Compound	Symmetry	Functional	Result
triclinic C20H10N4O2	P-1, #2	r2SCAN+rVV10	shear modulus 7.6 GPa; Young's modulus 20.0 GPa; Poisson ratio 0.32; density 1.60 g/cm³; hydrostatic bulk modulus 15.7 GPa; universal anisotropy index 15
tetragonal manganese iron selenide (MnFeSe2)	P-4m2, #115	r2SCAN+rVV10 shifted to the HSE06 gap	refractive index at 589 nm (across c) 3.26; refractive index at 589 nm (along c) 2.60